Computed values

RPBE gives Sc segregated to a substitutional site at the Σ5 (310)[001] STGB in fcc Cu (0.20 nm² of boundary per Sc atom, tensile test along the boundary normal at T = 0 K, in-plane lattice constants held fixed, 40-site bicrystal, shortest in-plane dimension 3.6 Å, boundary separation 12 Å) (remark: not checked against measurements) a relative difference in ideal tensile strength (segregated minus clean boundary) of 16.8 %.
HSE06 ΔSCF on r²SCAN+rVV10 geometries gives a C atom (bonded to 3 C and Y; one of 3 alike) of intact adsorbed Y(EtCp)3 on α-cristobalite SiO2 (101) with silanol number αOH = 4.9 nm⁻² (single silanols) (coverage = 0.61/nm2) (remark: its lab check passed, but had no case like this) a C 1s core-level binding energy (CLBE, from the surface's pre-adsorption vacuum level, aligned to one measured peak) of 289.09 eV.
r²SCAN+rVV10 gives a shorted capacitor of polar (Pca21) Hf0.5Zr0.5O2 (001) between Ti-ended TiN(111) electrodes (8 cation planes thick, ordered alloy, rock-salt TiN strained to fit the film, single domain, polarization counted from cubic fluorite, with Ge in place of all the outermost cations at its top interface, at the top electrode) (remark: this method missed its lab check; an interface reacted; includes any change in the interface's bonding) a change in the interfacial barrier EC − EF on ferroelectric switching (P away from minus toward the electrode) of 0.63 eV and an effective screening length λ_eff of 0.062 Å.
hybrid DFT (HSE06) gives the Ca–vacancy complex (Ca_Ga–V_Ga) in monoclinic Ga2O3 (at Ga sites with 4 O neighbors (average 1.84 Å) and 6 O neighbors (average 2.00 Å), spin moment 2 μB in the 0 charge state and 1 μB in the -1 charge state) (remark: the same atoms are lower as another defect; the host also self-traps holes; from an extrapolated curve; such barriers missed their lab check, and real ones can be far lower) a hole capture barrier Eb (classical, CCD, initial charge state q = -1) of 0.10 eV.
DFT (r2SCAN) gives the vacancy–H complex (V_O–H_i) in zircon (O4SiZr) (charge -1, atom: O with 1 Si at 1.62 Å and 2 Zr at 2.25 to 2.34 Å, 4.1 Å from the defect) (remark: the vacancy's electrons may be shared out unevenly) a net Bader charge on O in the ground state of -1.50 e and a Δq_Bader(O) relative to the pristine bulk of -0.02 e.
r²SCAN molecular dynamics gives one impact of a neutral 25 eV Ar atom on bare TiN(100) surface (at normal incidence, aiming point 0.1 Å from the center of the largest gap between surface atoms, line of incidence 1.40 and 1.58 Å from two surface N atoms, substrate at 0 K, depths relative to the highest substrate atom, positive into the substrate) (remark: one trajectory, not a mean) an instantaneous penetration depth of the projectile at 1.2 fs of -3.82 Å, an instantaneous penetration depth of the projectile at 7.1 fs of -3.17 Å, an instantaneous penetration depth of the projectile at 13 fs of -2.52 Å, an instantaneous penetration depth of the projectile at 19 fs of -1.87 Å, an instantaneous penetration depth of the projectile at 25.5 fs of -1.23 Å and an instantaneous penetration depth of the projectile at 32.4 fs of -0.74 Å.
optB88-vdW//rev-vdW-DF2 predicts that SiH2Cl2(ads) → SiH2Cl(ads) + Cl(ads) on C54 TiSi2(111) (Si termination, N(CH3)2 precoverage 3.7 nm⁻²) (in-plane cell area 1.36 nm²) (remark: the same calculation in rev-vdW-DF2 missed its lab check on clean surfaces' barriers; the layer rearranges into a higher form than its reference, and a lower one may exist; any barrier to entering the layer is left out) has an apparent activation barrier, referenced to the gas-phase reactant of 0.58 eV.
PBEsol on HSE06 geometries predicts that Mn at the Hf position in ordered Hf0.5Zr0.5O2 (Pc, No. 7) (polar orthorhombic phase, Hf and Zr in alternate (001) planes, charge -2, spin 5/2, about C1 symmetry, nucleus: Zr with 7 O at 2.06 to 2.26 Å, 3.43 Å from the atom with the most spin) has a Voronoi spin population of the atom of 0.005 electrons.
LAK ΔSCF on r²SCAN geometries predicts that an O atom (neighbours Zn at 1.91 Å (which has 4 O), Zn at 1.91 Å (4 O), Zn at 1.95 Å (4 O)) in amorphous Ga-Zn oxide (Ga:Zn = 1:2) (defect-free, quenched sample 4) (remark: not checked against measurements; a learned potential made the glass) has an EB(O 1s) − ⟨EB(O 1s, defect-free film)⟩ of -0.83 eV.
rev-vdW-DF2 predicts that the band of the Zn-O stretch of OH bonded to Zn (4 modes per cell) on OH-covered wurtzite ZnO(10-10) with 3.0 terminal OH nm⁻², 3.0 bridging OH nm⁻² and 3.0 H2O nm⁻² (in-plane cell area of 1.3 nm²) has a d_avg of the bonds involved in the stretching mode of 1.946 Å.
optB88-vdW//rev-vdW-DF2 gives the reaction Ru(C2H5)Cp(CO)2* → Ru(C2H4)Cp(CO)2* + H* on Ru(10-15) precovered with 1.8 (Cp) per nm² (1.69 nm² cell) (remark: the same calculation in rev-vdW-DF2 missed its lab check on clean surfaces' barriers; the barrier may be far too high, as the path may not begin at the reactant's lowest pose; it binds differently on the clean surface) a change in apparent activation energy relative to the clean surface, both measured from the gas phase of 0.18 eV.
r²SCAN-D4//ωB97X-D3(BJ) gives the loss of NiPr2 from WCl5(NiPr2) to give WCl5 in the gas phase (remark: not checked against measurements) a bond dissociation energy (BDE) at 0 K of 1.91 eV.